Simulation summary

| Crystal | System | Functional | Remark | Result |
|---|---|---|---|---|
| amorphous phase of In-Ga-Zn-O with 3:1:2 cation stoichiometry | O atom (bonded to 3 In; 3.10 Å from the defect) at an O vacancy (charge +2; the missing O was bonded to 2 In, 1 Ga and 1 Zn; nearest metals In at 2.1 Å, In at 2.3 Å, Ga at 2.4 Å, Zn at 2.9 Å and Ga at 3.3 Å) | LAK on r2SCAN geometries | such values missed their lab check; a learned potential made the glass; includes a lasting rearrangement of the glass; the sign means little, as η is near 1 | oxygen-17 quadrupolar coupling C_Q -3.69 MHz |
| non-crystalline InGaZnO₄ formed by cooling at 3 kelvin per picosecond | O atom (bonded to 1 In and 3 Zn; 3.79 Å from the defect) at an O vacancy (charge +2; the missing O was bonded to 1 In, 1 Ga and 2 Zn; nearest metals Zn at 2.1 Å, Zn at 2.2 Å, Ga at 2.2 Å, In at 2.3 Å and Ga at 2.9 Å) | HSE06 on r2SCAN geometries | such values missed their lab check; a learned potential made the glass; the sign means little, as η is near 1 | oxygen-17 quadrupolar coupling C_Q 1.09 MHz |
| amorphous In-Ga oxide (In:Ga = 1:1) | O atom (bonded to 2 In and 1 Ga at 1.81 to 2.17 Å), defect-free, quenched sample 2 | LAK on r2SCAN geometries | such values missed their lab check; a learned potential made the glass | oxygen-17 quadrupolar coupling C_Q 3.57 MHz |
| amorphous phase of In-Ga-Zn-O with 1:2:1 cation stoichiometry | O atom (neighbours Ga at 1.85 Å (which has 4 O), Ga at 1.99 Å (5 O), In at 2.24 Å (6 O), In at 2.47 Å (6 O); 2.54 Å from the defect) at an O vacancy (charge +2; the missing O was bonded to 1 In and 2 Ga; nearest metals Ga at 2.1 Å, In at 2.4 Å, Ga at 2.5 Å, Ga at 3.2 Å and Ga at 3.4 Å) | r²SCAN | such values missed their lab check; a learned potential made the glass | oxygen-17 quadrupolar coupling C_Q 3.75 MHz; η_Q 0.51 |
| amorphous phase of In-Ga-Zn-O with 3:1:1 cation stoichiometry | O atom (bonded to 2 In, 1 Ga and 1 Zn at 1.87 to 2.40 Å), melt-quench model no. 1, without defects | r2SCAN with semicore states | such values missed their lab check; a learned potential made the glass | oxygen-17 quadrupolar coupling C_Q -3.02 MHz |
| amorphous phase of In-Ga-Zn-O with 5:1:3 cation stoichiometry | O atom (of a hydroxyl; neighbours Ga at 1.92 Å (which has 4 O), Zn at 2.04 Å (4 O), In at 2.47 Å (6 O); H at 1.002 Å; 1.0 Å from the defect) at interstitial H (charge +1; as a hydroxyl; nearest metals Zn at 2.2 Å, Ga at 2.4 Å, In at 2.5 Å, In at 2.8 Å and In at 2.9 Å) | LAK on r2SCAN geometries | such values missed their lab check; a learned potential made the glass | oxygen-17 quadrupolar coupling C_Q -4.46 MHz; η_Q 0.55 |
| amorphous In-Ga-Zn oxide (In:Ga:Zn = 2:2:1) | O atom (bonded to 3 In and 1 Zn; 3.79 Å from the defect) at interstitial H (charge +1; as a hydroxyl; nearest metals In at 2.4 Å, In at 2.6 Å, Ga at 2.7 Å, In at 3.1 Å and In at 3.3 Å) | r²SCAN | such values missed their lab check; a learned potential made the glass; includes a lasting rearrangement of the glass | oxygen-17 quadrupolar coupling C_Q -1.79 MHz; η_Q 0.69 |
| a-InGaO (In:Ga = 1:2) | O atom (bonded to 2 In and 1 Ga; 3.17 Å from the defect) at an O vacancy (charge 0; the missing O was bonded to 1 In and 2 Ga; nearest metals Ga at 1.4 Å, Ga at 2.0 Å, In at 2.1 Å, Ga at 3.4 Å and Ga at 3.4 Å) | r²SCAN | such values missed their lab check; a learned potential made the glass | oxygen-17 quadrupolar coupling C_Q 5.13 MHz; η_Q 0.64 |